crystal  symmetry  system  method  result
orthorhombic Ru₃OsAl₈  Immm  -  PET-OMAD-S (machine-learned potential)  energy of formation -0.6 eV per atom
cubic PtSn₂  Fm-3m  lattice fixed to that of PtAl₂  DFT-r2SCAN  resistivity at 300 K 12 μΩ cm
tetragonal TiSb₂  I4/mcm  ε_biax = +1.5% in the (001) plane  DFT-PBEsol  strain normal to the (001) plane -1.218 %
antifluorite Na₂S  Fm-3m  -  DFT-PBEsol  mean electron mass 0.28 electron masses